Computed values

We ran LAK on r²SCAN geometries on an O atom (bonded to 2 In and 2 Zn; 2.59 Å from the defect) at an O vacancy (charge 0; the missing O was bonded to 1 In and 3 Zn; nearest metals Zn at 1.6 Å, In at 1.6 Å, Zn at 2.3 Å, Zn at 3.0 Å and Zn at 3.1 Å) in low-density a-InGaZnO4 model with ρ = 4.75 g·cm⁻³ (remark: such values missed their lab check; a learned potential made the glass; includes a lasting rearrangement of the glass) and found that its ¹⁷O quadrupolar coupling constant C_Q is 1.16 MHz.